Calculated properties

When ZrO2 (baddeleyite, P21/c) is measured, the formation enthalpy is -1100.6 kJ/mol. Within PBE0, ZrO2 (space group P42/nmc) is found to have a formation enthalpy of -3.6 eV per atom. PdCu3Sb (space group P4/nmm) was studied in r2SCAN, where its formation enthalpy equals -0.1 eV per atom. Within PBEsol, ordered YTe0.5Se0.5 (space group R3m) is found to have a formation enthalpy of -1.7 eV per atom. Within r2SCAN, SrCa2(OH)F5 (space group R-3m) is found to have a formation enthalpy of -3.7 eV per atom. Within r2SCAN, Sr13Bi6O4 (space group P4/mmm) is found to have a formation enthalpy of -1.8 eV per atom. Within r2SCAN, CsPd2Pt4Si4 (space group I4/mmm) is found to have a formation enthalpy of -0.6 eV per atom. AlHfTaO6 (space group Pbcn) was studied in r2SCAN, where its formation enthalpy equals -3.4 eV per atom. Within r2SCAN, CrB-type LaGa is found to have a formation enthalpy of -0.7 eV per atom.